compound; space group; case; method; remark; specific surface energy [J/m2]
Bi3Ba2; No. 71; (010) surface plane, 11.7 Å thick film; DFT (PBEsol); -; 0.5
BiAl3AsSb; No. 156; (11-20) surface plane, 6.4 Å thick film; r2SCAN meta-GGA; -; 0.6
CuZrSi2; No. 129; (100) surface plane, 7.4 Å thick film; WC; doubtful: it includes the strain energy of another functional's geometry; 2.2
Ga3Ni2; No. 164; (0001) surface plane, 14.8 Å thick film; rSCAN; doubtful: it includes the strain energy of another functional's geometry; 1.6